Simulation summary

CsK₃H₄ (I4/mmm), (001) plane strained biaxially by +1.6% / GGA-PBEsol / V/N 25.3 Å3/atom